At the r2SCAN level, TiB4 (P6/mmm, hexagonal) shows a net magnetization of 0.0 μB per atom.
According to r2SCANh, AgTaO3 (R-3c) has a net magnetization of 0.0 μB per atom.
At the r2SCAN+U level, La7Cu16ZrO32 (P1, triclinic) (remark: the magnetic order is undecided) shows a net magnetization of 0.2 μB per atom.
At the r2SCAN level, CaCu3Rh4O12 (Im-3, cubic) shows a net magnetization of 0.1 μB per atom.
At the r2SCAN level, Na2Li8O5 (I4/mmm) shows a net magnetization of 0.0 μB per atom.
According to SCAN, AgSbO3 (Cmce, orthorhombic) has a net magnetization of 0.0 μB per atom.
According to r2SCAN, BaAl2HfO6 (P-1, triclinic) has a net magnetization of 0.0 μB per atom.
At the HSEsol level, RhTaO4 (Pca21, orthorhombic) shows a net magnetization of 0.0 μB per atom.
According to r2SCAN, Pt3Si7 (Im-3m, cubic) has a net magnetization of 0.0 μB per atom.
According to r2SCAN, Y2Mo4O15 (P21/c) has a net magnetization of 0.0 μB per atom.
At the r2SCAN+rVV10 level, CaTiTeO6 (P312, trigonal) shows a net magnetization of 0.0 μB per atom.
At the r2SCAN0 level, RbCa23BiZr3O32 (Amm2) shows a net magnetization of 0.0 μB per atom.
At the r2SCAN level, Al4SiO8 (P21/c) shows a net magnetization of 0.0 μB per atom.
At the r2SCAN level, NaCe2Y5Th2N10 (P3m1, trigonal) (remark: the magnetic order is undecided) shows a net magnetization of 0.0 μB per atom.
According to r2SCAN+rVV10, Pd4InAl (P4/nmm) has a net magnetization of 0.0 μB per atom.
According to r2SCAN+rVV10, Mg2HgSe2 (P3c1, trigonal) has a net magnetization of 0.0 μB per atom.
At the r2SCAN+rVV10 level, InSn2Se2Br (P21/m, monoclinic) shows a net magnetization of 0.0 μB per atom.
At the r2SCAN level, BaBiSbO6 (P312) shows a net magnetization of 0.0 μB per atom.
According to HSE06, Ba5Ta4O15 (C2/m) has a net magnetization of 0.0 μB per atom.
At the r2SCAN+rVV10 level, BaHgSe (P4/nmm, tetragonal) shows a net magnetization of 0.0 μB per atom.
At the r2SCAN level, Li2CaPN3 (C2/c, monoclinic) shows a net magnetization of 0.0 μB per atom.
According to r2SCAN, Pb2BeSi2O7 (C2/c) has a net magnetization of 0.0 μB per atom.
At the r2SCAN level, SrCa2Te2I2 (R-3m, rhombohedral) shows a net magnetization of 0.0 μB per atom.
At the r2SCAN+rVV10 level, Ca2BiRu2O7 (Cmc21, orthorhombic) (remark: the magnetic order is undecided) shows a net magnetization of 0.0 μB per atom.
According to r2SCAN+rVV10, LiSr4BiTe3 (Pnma, orthorhombic) has a net magnetization of 0.0 μB per atom.
At the r2SCAN+rVV10 level, Ba3BiO5 (P21, monoclinic) shows a net magnetization of 0.0 μB per atom.
At the r2SCAN level, LaAcP2 (R-3m) shows a net magnetization of 0.0 μB per atom.
At the r2SCAN level, SrCuGe (P63/mmc, hexagonal) shows a net magnetization of 0.0 μB per atom.
According to r2SCAN+D4, Sb2AsSe (Cm, monoclinic) has a net magnetization of 0.0 μB per atom.
According to r2SCAN, BaSrScGaSnO3 (Pbcm) has a net magnetization of 0.0 μB per atom.
At the r2SCAN level, Cu2GeO3 (Cc, monoclinic) shows a net magnetization of 0.0 μB per atom.
According to r2SCAN, Y3O4 (Cmcm, orthorhombic) has a net magnetization of 0.0 μB per atom.